PBEsol+DMFT gives K2MnF2Cl4 (space group I4/mmm, no. 139) a computed bandgap energy of 1.7 eV.